Task: estimate the r2SCAN+rVV10 result for CsInSiO$_{4}$ (Imm2, #44).
Answer: formation energy -2.40 eV per atom